Computed values

When HfTiCrIr (space group I4/mmm) is calculated with LDA, the N(E) within ~0.4 eV of E<sub>F</sub> is 0.872 states/eV per atom, the degree of spin polarisation around E<sub>F</sub> is -18.11 % and the maximum local spin moment is 0.773 μ_B.
We ran HSE06 on UPS (space group P4/nmm) and found that its N(E) within ~0.4 eV of E<sub>F</sub> is 0.342 states/eV per atom, its degree of spin polarisation around E<sub>F</sub> is 30.93 % and its maximum local spin moment is 1.881 μ_B. Measurements on it find an ordered moment of 1.6 μB (ZrSiS type, for U).
We ran PBEsol on YMnGeO<sub>5</sub> (space group No. 2) and found that its maximum local spin moment is 3.178 μ_B.
We ran PBEsol on LaFeIn<sub>5</sub> (space group No. 123) (remark: not the ground state) and found that its N(E) within ~0.4 eV of E<sub>F</sub> is 0.701 states/eV per atom, its degree of spin polarisation around E<sub>F</sub> is -39.76 % and its maximum local spin moment is 1.447 μ_B.
We ran PBEsol on PtCu<sub>2</sub>Al (space group No. 12) and found that its polycrystalline transverse sound velocity is 2.274 km/s and its elastic Debye temperature θ<sub>D</sub> is 324.2 K.
We ran r²SCAN on the point defect V<sub>As</sub><sup>0</sup> (site 7 of 8) in InGa<sub>3</sub>Al<sub>4</sub>As<sub>8</sub> (space group No. 6) (64-atom simulation cell, with respect to the elemental phases) and found that its defect formation enthalpy ΔH<sub>f</sub> is 3.51 eV.
We ran PBEsol on Mn substituting for V (site 6 of 6) in MgV2O4 (space group P3m1) (1 in 12) and found that its substitution energy is 0.74 eV.
When the point defect Ru<sub>In</sub> (site 5 of 6) in In<sub>6</sub>Al<sub>2</sub>P<sub>5</sub>Sb<sub>3</sub> (space group No. 6) (1 out of 12) is calculated with PBEsol, the substitution energy is 1.37 eV.
When the (001) surface of RbBeF3 (space group P212121) (6.3 Å film) is calculated with LDA, the calculated E<sub>g</sub> (direct) is 6.002 eV.
We ran r²SCAN on the point defect Ga<sub>P</sub><sup>0</sup> in FrGaP (space group No. 71) (30-atom simulation cell) and found that its N(E) within ~0.4 eV of E<sub>F</sub> is 0.224 states/eV per atom.
We ran MS-PBEl on the point defect Yb<sub>Bi</sub><sup>0</sup> in half-Heusler YbPdBi (24-atom simulation cell) and found that its N(E) within ~0.4 eV of E<sub>F</sub> is 0.601 states/eV per atom.
We ran PBEsol on Li<sub>2</sub>CaAg<sub>2</sub>As<sub>2</sub> (space group No. 166) and found that its N(E) within ~0.4 eV of E<sub>F</sub> is 0.118 states/eV per atom.